Calculations on a 180°-rotated stack of monolayer CdCl₂ on monolayer SnSe₂ with AbC CbA registry (stacking written from the bottom layer up, anion sites capitalized, lattice mismatch fully accommodated by strain) with r2SCAN+rVV10 (remark: not checked against measurements) yield a total energy relative to the AbC AcB stacking of 63.29 meV per unit cell, a distance from the top atomic plane of the lower layer to the bottom atomic plane of the upper layer of 3.789 angstrom and an electrostatic potential difference (vacuum above minus vacuum below) of 31.9 mV.
Calculations on HfSSe(Se-Hf-S)/HfS₂ in AbC CbA stacking, HfSSe on top and its atoms listed from the bottom (stacking written from the bottom layer up, anion sites capitalized, lattice mismatch fully accommodated by strain) with optB86b-vdW (remark: not checked against measurements; sensitive to the choice of valence shells) yield a total energy relative to the AbC AcB stacking of 64.46 meV per unit cell and a distance from the top atomic plane of the lower layer to the bottom atomic plane of the upper layer of 3.566 angstrom.
With LDA, we obtain for a bilayer of ZrSSe (Se-Zr-S from the bottom) on ZrSSe (S-Zr-Se from the bottom) in AbC CbA stacking (stacking listed bottom to top, anions in uppercase) (remark: not checked against measurements) a total energy relative to the AbC AcB stacking of 66.86 meV per unit cell and a distance from the top atomic plane of the lower layer to the bottom atomic plane of the upper layer of 3.480 angstrom.
With r2SCAN+rVV10, we obtain for a bilayer of BiTeI (I-Bi-Te from the bottom) on BiTeI (Te-Bi-I from the bottom) midway between AbC AcB and AbC BaC stacking (stacking listed bottom to top, anions in uppercase) (remark: not checked against measurements) a total energy relative to the AbC AcB stacking of 16.54 meV per unit cell and a distance from the top atomic plane of the lower layer to the bottom atomic plane of the upper layer of 3.495 angstrom.
Calculations on a bilayer of SnSSe (S-Sn-Se from the bottom) on PtSe2 in AbC CbA stacking (sites lettered from the bottom, anions in capitals, strained to a common lattice) with HSE06-D3(BJ) on r2SCAN+rVV10 geometries (remark: not checked against measurements; sensitive to the layer spacing, which this method didn't relax) yield a total energy relative to the AbC AcB stacking of 134.38 meV per unit cell.
Calculations on a bilayer of SnSSe (S-Sn-Se from the bottom) with its upper layer shifted 7/12 of the cell's long diagonal from AbC CbA stacking (sites lettered from the bottom, anions in capitals, AbC AcB is at 1/3) with r2SCAN+rVV10 (remark: not checked against measurements) yield a total energy relative to the AbC AcB stacking of 6.24 meV per unit cell, a distance from the top atomic plane of the lower layer to the bottom atomic plane of the upper layer of 3.157 angstrom and an electrostatic potential difference (vacuum above minus vacuum below) of 538.8 mV.
With HSE06-D3(BJ) on r2SCAN+rVV10 geometries, we obtain for PtSSe(Se-Pt-S)/HfS₂ in AbC CbA stacking, PtSSe on top and its atoms listed from the bottom (stacking written from the bottom layer up, anion sites capitalized, lattice mismatch fully accommodated by strain) (remark: not checked against measurements; sensitive to the layer spacing, which this method didn't relax) a total energy relative to the AbC AcB stacking of 123.48 meV per unit cell.